DFT results

crystal  space group  functional  mean electron effective mass [m_e]
monoclinic CsHgBeF6  #5  DFT (r2SCAN)  27.00